Computed values

[r²SCAN] orthorhombic MoNaO3 [Pnma, orthorhombic], species: O2: energy release (−ΔE) on reactive uptake of O2 = 4.50 eV per molecule, O2 uptake by weight in the first reaction step = 4.8 %
[r²SCAN+U] Cs2KNiF6 [I4/mmm]: mass density = 4.47 g/cm3, energy relative to the most stable decomposition products = -25 meV/atom
[r²SCAN] monoclinic rubidium tetrathiotungstate [P21/m, monoclinic]: mass density = 3.60 g/cm3, energy relative to the most stable decomposition products = 9 meV/atom, crystal binding energy relative to isolated atoms = 4.21 eV/atom
[HSEsol] Cs2SbBr6Cl [Fm-3m]: calculated direct gap Eg^dir = 1.79 eV, mass density = 4.19 g/cm3, energy relative to the most stable decomposition products = 69 meV/atom
[r²SCAN+U+rVV10] Cs2MoICl5 [C2]: calculated direct gap Eg^dir = 1.01 eV
[HSEsol] tetragonal Al2CaTe4 [I-4, tetragonal]: magnetic moment = 0.0 μB/atom
[r²SCAN+U] monoclinic RuFeO3 [Pc, monoclinic]: mass density = 6.74 g/cm3, electronic density of states at the Fermi level N(EF) = 0.086 per eV per atom
[r²SCAN+rVV10] Eu3Au2Zn2Sb4 [P-3m1] (remark: the magnetic order is undecided): magnetic moment = 0.0 μB/atom
[HSE] Rb3TiS3Br [P63]: calculated bandgap = 1.8 eV
[r²SCAN+rVV10] triclinic Mg3Bi6Te2Br8 [P-1, triclinic]: energy relative to the most stable decomposition products = 57 meV/atom
[r²SCAN+rVV10] Li2CoVO4 [Pc]: magnetic moment = 0.2 μB/atom
[r²SCAN] tetragonal CuSrF4 [I4/mcm, tetragonal]: K0 = 74 GPa